| Crystal | Symmetry | System | Method | Distance from the H atom to its nearest neighbour, Te (charge +1) [Å] | Distance from the H atom to its nearest neighbour, Cd (charge -1) [Å] |
|---|---|---|---|---|---|
| zinc blende CdTe | F4̄3m | interstitial H | DD-RSH-CAM | 1.66 | 1.97 |